First-principles data

Within MACE-MPA-0 (machine-learned potential), ordered HfAl0.5Ga2.5 in Cmmm is found to have a heat of formation of -0.4 eV/atom.
Li2MgCoF6 in R3 was studied in PBEsol, where its stiffness matrix element C44 equals 38.57 GPa, its highest spin moment of any atom equals 2.617 μ_B, its Voigt-Reuss-Hill Poisson ratio ν_VRH equals 0.290, its longitudinal wave speed cL in a polycrystal equals 6.097 km s⁻¹, its transverse wave speed cT in a polycrystalline solid equals 3.314 km s⁻¹ and its θD from the mean sound velocity equals 508.4 K.
The (010) surface of GdSeO3Cl in Pnma (10.5 Å film) was studied in HSE06, where its highest spin moment of any atom equals 6.923 μ_B.
The Ag_Pd defect in Ti2PdIn in P4/mmm (1 in 8) was studied in HSE06, where its DOS near EF (about ±0.4 eV) equals 0.852 states/eV per atom.
Within HSE06, the (110) surface plane of Ta5Mo3 in P4/mmm (11.4 Å film) (remark: doubtful: it includes the strain energy of another functional's geometry) is found to have a surface energy σ of 2.8 J/m2.
The Bi_Ti defect (next to 2 C and 4 N) in TiHfCN in Pmm2 (1 in 8) was studied in r²SCAN+SOC, where its DOS near EF (about ±0.4 eV) equals 0.243 states/eV per atom.
Within HISS, MoSn2O6 in P42/mnm is found to have a highest spin moment of any atom of 1.313 μ_B.
Within PBEsol, double perovskite Ba2CdTeO6 is found to have a heat of formation of -2.0 eV/atom.
The Ni_Mn defect in Mg3MnO4 in Cmmm (1 in 8) was studied in r2SCAN, where its calculated max. energy gap near EF equals 1.560 eV and its calculated E_gap (HOMO-LUMO) equals 1.560 eV.
Within N12, the (11-20) surface of SrCaCu2P2 in P-3m1 (6.0 Å film) (remark: doubtful: it includes the strain energy of another functional's geometry) is found to have a surface energy σ of 1.1 J/m2.
Within MACE-MPA-0 (machine-learned potential), V3GaC in Cmcm is found to have a K0 of 175 GPa.
Ni2HfGe2 in I4/mmm was studied in SevenNet-0 (machine-learned potential) (remark: without LO-TO splitting), where its highest optical phonon frequency at Γ equals 289 cm^-1.